Computed values

We ran r²SCAN+rVV10 on monoclinic (P21/c) ZrO2 with In on 12.5% of the cation sites and compensating vacancies on 3.12% of the O sites (stress-free, one quasi-random Zr28In4O62 cell) (remark: not checked against measurements) and found that its ⟨ε_∞⟩ is 4.74.
When tetragonal P42/nmc ZrO2 with N occupying 3.12% of anion sites and compensating V_O on 1.56% of O sites (constrained to polar-phase (001) (ε_biaxial = +2%), own most stable orientation, Zr32O61N2 per cell) is calculated with r²SCAN+rVV10 (remark: not checked against measurements; the tetragonal cell is distorted, and is tetragonal only on average), the ⟨ε_∞⟩ is 4.91.